Simulation summary

crystal  symmetry  case  theory  remark  result
ZrNiSi  Pnma  r2SCAN structure, axes b < a < c  r2SCAN + spin-orbit coupling + Boltzmann transport with a constant mean free path  the same calculation in r2SCAN missed its lab check  normal Hall coefficient at 295 K (low field along a, negative for n-type conduction) -110 ×10⁻¹⁰ m³/C; low-field ordinary Hall constant at 295 K for a field applied along the b direction (positive if hole-like) 5.21 ×10⁻¹⁰ m³/C; ordinary weak-field Hall coefficient at 295 K with the field along the c axis (negative for electron-like carriers) 49.0 ×10⁻¹⁰ m³/C; direction-averaged ordinary low-field Hall coefficient R_H at 295 K (negative for electrons) -18.7 ×10⁻¹⁰ m³/C
bixbyite indium oxide  -  nitrogen-on-oxygen substitution (N(O)), most stable geometry for each charge state  r2SCAN  the supercell may bias an open shell's anisotropy; not checked against measurements  lowest (most negative or least positive) strain derivative of the formation energy among defect orientations, (001) biaxial tension, q = 0 -45 meV/%; maximum dE_f/dε over defect orientations for biaxial tensile strain in the (001) plane, charge state 0 -3 meV/%; dE_f/dε for uniaxial stress ∥ [110] (ε > 0 in tension, q = 0, min. over orientations) -28 meV/%; dE_f/dε for uniaxial stress ∥ [110] (ε > 0 in tension, q = 0, max. over orientations) 2 meV/%
elementary step SiHOC(CH3)(CHC(CH3)(O))* → acac* + SiH* over the Ni/Si-terminated NiSi(111) slab  -  acac: acetylacetonate  optB88-vdW//rev-vdW-DF2  not checked against measurements  reaction energy with each species adsorbed separately -0.51 eV
one Cu atom adsorbed on the (111) face of TiN terminated by NH in place of every atom of the next N plane  -  -  r2SCAN+rVV10  an idealized termination  shortest distance to an N atom at the transition state of the lowest-barrier hop 2.07 Å; adatom height at the transition state of the easiest hop, relative to the clean surface's outermost atom 0.20 Å; Bader charge at the saddle point of the lowest-barrier hop 0.51 e; magnitude of the adatom's Hirshfeld magnetic moment (spin only) at the easiest hop's transition state 0.00 μ_B
4H-SiC  P63mc  Sr on C's site, on the 2a site with 4 Si neighbours at a mean 1.89 Å  DD-RSH-CAM  a charge may not be stable  q_max (stable charge states) 5 e
amorphous Si3N4 with 4.3 NH2 and 4.3 NH per nm²  -  reaction [C4H10N]H* + RuO4 → [C4H10N]ORuO2(OH)* at a full inhibitor layer of butylamine (bound by BuNH2 → C4H11N*; 1.7 per nm²), less one molecule per cell,, 1.16 nm² cell  r2SCAN+rVV10  an unconfirmed saddle; one patch of a glass that a learned potential made; the slab has a lower form  H–O distance between the reacting atoms in the transition state 1.16 Å; C–O distance between the reacting atoms in the transition state 2.63 Å; C–H distance between the reacting atoms in the transition state 1.41 Å
pristine Ru(0001)  -  reaction HfCp2Cl2 → C10H9Cl2Hf* + H* (by C-H scission; HfCp2Cl2 = dichlorobis(cyclopentadienyl)hafnium) at a full inhibitor layer of acetic acid (bound by AcOH → C2H3O2* + ½ H2; 7.6 per nm²), less one molecule per cell,, 1.57 nm² supercell  r2SCAN+rVV10  not checked against measurements  ΔE‡ relative to the separated reactants 1.97 eV; ΔE‡ (from the adsorbed state) 2.47 eV; inhibitor-induced shift in transition-state energy (inhibited minus uninhibited surface, each at its best site) 4.07 eV; E(adsorbed products) − E(separated reactants) 1.79 eV
Si4O5N2 in non-crystalline form  -  reaction Si-N + NH3 → Si-NH2 + H-N of one molecule with one Si-N bond, attack on Si bonded to 4 N, cleaving one typical 1.71 Å bond to N that links 3 Si, at 113° and 129° to that bond  transition-state theory on r2SCAN+rVV10  not checked against measurements; a learned potential made the glass; other bonds change too; may be several orders of magnitude too high; includes the molecule's move from another atom, where it may react more easily; rough, as the saddle's unstable mode wasn't resolved; the attacked bond doesn't fully break; no tunnelling or back reaction  common logarithm of the rate constant in s⁻¹ at T = 25 °C, given a molecule neighboring the bond -8.4
a-HfO2 (6.7 OH/nm²)  -  inhibitor layer of hexanethiol (bound by HexSH + OH* → C6H13S* + H2O), 1.19 nm² supercell  rev-vdW-DF2//r2SCAN+rVV10  r2SCAN+rVV10 missed its lab check on layers' densities and losses; one patch of a glass that a learned potential made; the full layer is unfavourable at 200 °C and 100 Pa  saturation coverage, until sites run out or further molecules gain over 0.8 eV less than the first 4.2 molecules per nm²
gaseous CH3CCN(CH3)CH3  -  -  PBE0-D3(BJ)  -  shortest carbon-hydrogen distance 1.090 Å; length of the longest C-H bond 1.10 Å; shortest C-C distance 1.210 Å; r_max(C–C) 1.45 Å; shortest carbon-nitrogen distance 1.340 Å; length of the longest C-N bond 1.45 Å
surface reaction CHC(C)O* + O* ⟶ CC(C)O* + OH* on the Mo(111) slab  -  -  harmonic transition-state theory on RPBE//rev-vdW-DF2  -  lg(k_f/s⁻¹) at 200 °C, site-normalised, unit coverages -2.3; lg(k_f/s⁻¹) at 300 °C, site-normalised, unit coverages 0.4; lg(k_f/s⁻¹) at 400 °C, site-normalised, unit coverages 2.3; lg(k_rev/s⁻¹) at 300 °C, site-normalised, unit coverages 7.6
Si–O bond cleavage in SiF3-OB(OH)2 (a borosilicate glass cluster model) by HF in aqueous solution  -  with 3 extra explicit water molecules and 1 M etchant, via an associative route  r2SCAN-D4/SMD//B3LYP-D4  this method missed its lab check  Gibbs free energy barrier at 25 °C (largest rise from the reactants or any preceding minimum) 27.2 kJ/mol; per-bond log10 TST rate (rate in s⁻¹) for 1 M etchant at T = 25 °C 8.0